* gas-phase ion-pair formation e⁻ + Sn(CH2SiMe3)Cl3 → SnCl3⁻ + CH2SiMe3⁺ (rearranged) + e⁻: PBE0-D3(BJ)//ωB97X-D3(BJ) (remark: not checked against measurements) 0 K thermochemical threshold energy 5.32 eV
* Ga2(NiPr2)2H4(s), molecular crystal, C2/c symmetry, primitive-cell Z = 2, hypothetical structure with the Al analogue as template: rev-vdW-DF2 D_calc 1.420 g/cc, unique-axis length 15.410 Å, lowest optical phonon frequency at Γ 9 1/cm
* diamond-cubic germanium, substitutional Li impurity (Li_Ge), -1 charge state with 2 unpaired e⁻, excluding scattering by free carriers: r2SCAN + T-matrix and Boltzmann transport (remark: this method missed its lab check on dopants that give free carriers; leaves out scattering by the defect's spin or reorientation; rough, as its electronic state depends on the k-points; rough, as an atom is too loosely held to be harmonic) defect density threshold for 10% suppression of κph at T = 300 K 3.1e+18 per cm³, defect density threshold for 50% suppression of κph at T = 300 K 5.5e+19 per cm³
* methylated amorphous SiO2 (a model of SiOCH), with 2.8 Si-CH3 and 1.4 OH per nm², reaction O-[C4H12NSi]* + HfCl4 → O-HfCl3* + [C4H12NSi]Cl at a full inhibitor layer of bis(dimethylamino)dimethylsilane (bound by SiMe2(NMe2)2 + H* → SiC4H12N* + C2H7N; 0.7 per nm²), 1.45 nm² cell: optB88-vdW//r2SCAN+rVV10 (remark: not checked against measurements; one patch of a glass that a learned potential made; the slab may have a lower form) ΔE‡ relative to the separated reactants 1.22 eV, activation barrier relative to the adsorbed state 1.88 eV, final-state energy with products adsorbed, relative to reactants at infinite separation -0.74 eV, overall reaction energy, separated reactants to separated products 0.20 eV
* bare Cr2O3(01-12), reaction Cr(hfac)3* + 3 H* (on O) → Cr vacancy holding 3 H + Cr(hfac)3(g) at a top Cr atom (originally bonded to 5 O), 1.32 nm² cell: r2SCAN+rVV10 (remark: not checked against measurements; a state may be metastable; crowded by its periodic images) energy to desorb the etch product 4.97 eV
* clean monoclinic HfO2(-111) surface, surface O atom (bonded to 2 Hf, and to C of the adsorbate; level with the adsorbate-free surface's top heavy atom) beside intact adsorbed hexafluoroacetylacetone (enol), coverage 0.76 × 10¹⁴ cm⁻²: r2SCAN on r2SCAN+rVV10 geometries (remark: at best metastable, as a reacted form is lower) ground-state QTAIM charge of O -1.26 e, final-state Bader charge of O, including the core-hole charge -0.74 e
* an isolated pair of neutral Br and Sb atoms, lowest electronic state found, spin-unrestricted: scalar-relativistic r2SCAN difference between the numbers of majority- and minority-spin electrons at 0.7 Å 2, difference between the numbers of majority- and minority-spin electrons at 0.8 Å 2, difference between the numbers of majority- and minority-spin electrons at 0.9 Å 2, difference between the numbers of majority- and minority-spin electrons at 1 Å 2, difference between the numbers of majority- and minority-spin electrons at 1.1 Å 2, difference between the numbers of majority- and minority-spin electrons at 1.2 Å 2
* clean (2×2)-reconstructed GaAs(111)A surface, reaction As2(g) → As2* (adsorption of a growth species), A = 1.66 nm² per surface cell: HSE06-D3(BJ)//r2SCAN+rVV10 (remark: not checked against measurements; includes a rearrangement of the surface) adsorption energy Ead (more negative means stronger binding) -1.43 eV